With DFT-r2SCAN, we obtain for Mg substituting for Hf complexed with C substituting for O (MgHf–CO) in HfO2 in Pca2_1 (charge -1, at a 3-fold site of O, C1 symmetry, local vibrational mode: the only one, mainly a stretch of O-C) (remark: its lab check passed, but had no case like this) a ¹²C→¹³C isotope shift of the harmonic frequency for the defect's C atom of -24.0 cm^-1 and a harmonic wavenumber shift Δν for ¹⁸O-for-¹⁶O substitution at one oxygen atom 1.43 Å from the defect's carbon of -17.1 cm^-1.
Calculations on an O atom (bonded to 1 In, 1 Ga and 2 Zn; 3.60 Å from the defect) at an O vacancy holding one H (charge -1; as H on metal; the missing O was bonded to 2 In and 1 Ga; nearest metals Ga at 1.6 Å, In at 1.6 Å, In at 2.8 Å, Ga at 3.2 Å and Zn at 3.5 Å) in amorphous 2:1:2 indium-gallium-zinc oxide with DFT-r2SCAN (remark: such values missed their lab check; a learned potential made the glass; it may ionize in a larger cell; metals trap two of the electrons, and in HSE06 such forms are almost never as stable as charge +1; the sign means little, as η is near 1) yield a nuclear quadrupole coupling constant C_Q of ¹⁷O of 1.81 MHz and an EFG asymmetry parameter η of 0.96.
With rev-vdW-DF2, we obtain for an ordered monolayer of C6H6O (R-OH → RO* + H*, R = phenyl, H* on a surface anion) on clean rutile GeO2(110) (3.74 molecules per nm², 2 per cell) (remark: this kind of calculation missed its lab check; sensitive to the slab's thickness) a film thickness from the topmost atom of the uncoated substrate to the topmost atom of the monolayer, ignoring hydrogen of 4.1 angstrom.
Calculations on an unsupported (0001) film with a thickness of 0.77 nm, made of IrAl3 in P6_3/mmc (6 atomic layers, both faces Al-terminated and cut 1.32 Å above the next Al/Ir layer, 300 K, current along [1-100]) with RPBE on rescaled r2SCAN geometries (remark: not checked against measurements) yield a ballistic conductance normalised to width of 5.52 G₀/nm, a ballistic Landauer conductance per cross-sectional area G/A of 0.546 ×10¹⁵ S/m², a bulk-normalized ballistic conductance per area of 2.14, a ratio of electrical conductivity to that of the bulk for a common constant relaxation time of 2.24 and a percentage of ballistic conductance from the spin channel that dominates transport of 50 %.
With DFT-HSE06, we obtain for a near-interfacial As-centered dangling bond in Al2O3-on-In0.5Ga0.5As(110) (back-bond atoms: 2 Ga, 1 In) (1.0 Å into the In0.5Ga0.5As from interface 1, the upper (110) face of In0.5Ga0.5As against Al2O3, total charge 0, reaction: among the atoms of As• + HCl, a step that breaks As-Ga, Al-O, Al-O, Al-O, Al-Cl and O-H and forms As-Cl, Ga-O, Al-O, Al-H, O-Al, Al-O and Al-H) (remark: one path at one site in one model; may include a change elsewhere in the stack; the reactants have a lower arrangement; not checked against measurements) an energy of the initial state with respect to the neutral dangling bond plus free HCl of -0.51 eV.
Calculations on CH2NH2* → CH2* + NH2* on the Ni/Si-terminated NiSi(010) surface (b < a < c) with rev-vdW-DF2 (remark: not checked against measurements) yield an energy change of the surface reaction, each species adsorbed on its own of -0.42 eV.
Calculations on Be on Ga's site next to Ti on Ga's site in β-Ga2O3 in C2/m (charge 0, at a 4-fold site of Ga and a 6-fold site of Ga, C1 symmetry, local vibrational mode: the only one) with HSE06 at r2SCAN's lattice (remark: its lab check passed, but had no case like this; may lie within the host's longitudinal optical band) yield a harmonic frequency ω of 833 cm^-1.
With binary-encounter-Bethe (BEB) theory on G0W0 levels//ωB97X-D3(BJ), we obtain for gaseous WO2(OMe)2 (name: dimethoxodioxotungsten) (remark: not checked against measurements) a peak electron-impact TICS of 16.9 Å² and an electron impact energy at maximum σ_ion of 87 eV.
Calculations on the gas-phase dissociative ionization e⁻ + Cr(CO)4(NCMe) → Cr(CO)4 + MeCN⁺ + 2 e⁻ (NCMe: acetonitrile) with B2GP-PLYP-D3(BJ)//ωB97X-D3(BJ) (remark: not checked against measurements) yield a thermochemical threshold Eth(0 K) of 13.72 eV.
With rev-vdW-DF2//r2SCAN+rVV10, we obtain for the reaction O-Zr(NEt2)3* + H2O → O-Zr(NEt2)2(OH)* + HNEt2 (co-reactant's ligand exchange; following O-H* + Zr(NEt2)4 → O-Zr(NEt2)3* + HNEt2; the grafted Zr is bonded to two O of the surface) on hydroxylated monoclinic ZrO2(-111), with 4.5 bridging OH per nm² (1.33 nm² cell) (remark: not checked against measurements) an adsorption energy E_ads of the reactant (negative = exothermic) of -1.15 eV and an E_rxn at the preferred site among those considered (non-interacting reactants to non-interacting products) of -1.06 eV.
Calculations on an O atom (bonded to 2 Ga and 1 Zn; 3.33 Å from the defect) at an O vacancy (charge 0; the missing O was bonded to 2 Ga and 1 Zn; nearest metals Ga at 1.6 Å, Zn at 1.8 Å, Ga at 2.3 Å, Ga at 2.5 Å and Zn at 3.4 Å) in amorphous oxide of Ga and Zn in the atomic ratio 2:1 with HSE06 on r2SCAN geometries (remark: such values missed their lab check; a learned potential made the glass) yield a nuclear quadrupole coupling constant C_Q of ¹⁷O of 5.50 MHz.
With PBEsol ΔSCF on r2SCAN+rVV10 geometries, we obtain for a C atom (in C8H22N2Si; bonded to 3 C and N; C-C 1.52 to 1.53 Å, C-N 1.54 Å) of reacted SiH2(NHtBu)2 (turned into C8H23N2Si (with H from the slab, on Ru)) on 1 ML H(fcc)/Ru(0001) (coverage 0.63 per nm²) (remark: its lab check passed, but had no case like this; other products may be lower; the hole is probably overscreened in this small cell; a charge-transfer final state, so the main line may lie higher) a C 1s binding energy (referenced to the Fermi level, calibrated to one measured line) of 287.26 eV.
With DD-PBE0 on HSE06 geometries, we obtain for Al on B's site next to Be on B's site in h-BN in P63/mmc (at the measured lattice, charge +1, spin 1, about C1 symmetry, nucleus: N with 1 B at 1.42 Å, 1 Be at 1.58 Å and 1 Al at 1.79 Å, with the most spin) a ¹⁴N Fermi contact hyperfine constant of 10.6 MHz, a ¹⁴N anisotropic hyperfine constant b (A∥ = a + 2b) of 17.6 MHz, a CQ(¹⁴N) of 5.08 MHz and a spin density integrated over the atom's Voronoi cell of 0.713 electrons.
Calculations on Gd substituting for Si (GdSi) in α-Si3N4 (on the 6c site with 4 N neighbours at a mean 1.74 Å) with DD-RSH-CAM (remark: an unsure finite-size correction; the carriers may be the host's own; a charge may not be stable; this method missed its lab check; 4f levels left out) yield a transition level ε(5−/3−) measured from the VBM of 6.86 eV and a transition level ε(5−/3−) measured down from the CBM of 0.40 eV.
Calculations on the etch step (*Ge)2(*GeH)Ge(OH) + H2O(g) → (*Ge)2Ge(OH)2 + *GeH2 (H2O breaking the Ge-Ge dimer bond) on Ge(100)-(2×1):H with one H per dimer atom (1.28 nm² cell) with HSE06-D3(BJ)//r2SCAN+rVV10 (remark: r2SCAN+rVV10 missed its lab check on barriers) yield an activation energy Ea with respect to the adsorbed reactant state of 1.30 eV, an E(TS) − E(separated reactants) of 0.84 eV and a reverse barrier of 0.99 eV.
Calculations on interstitial La in amorphous GeO2 (charge +1, Fermi level at mid-gap, mean over cells' lowest sites) with r2SCAN+rVV10 on r2SCAN geometries (remark: not checked against measurements; a learned potential made the glass) yield a solution energy relative to bulk La of -6.80 eV and a solution energy relative to a free La atom of -11.01 eV.